{"compound": "Cu", "space_group": "Fm-3m, #225", "system": "pair of substitutional F and S atoms on the Cu sublattice, supercell with 108 lattice sites", "method": "PBEsol on rescaled r2SCAN geometries", "remark": "not checked against measurements; the two sharing one site, which wasn't tried, may be lower; only an order of magnitude, with no vibrational entropy", "log10 of the equilibrium association constant K = [XY]/([X][Y]) in dilute solution at 100 °C (pair and free-solute concentrations per host atom)": 5.7, "log10 of the equilibrium association constant K = [XY]/([X][Y]) in dilute solution at 400 °C (pair and free-solute concentrations per host atom)": 3.2}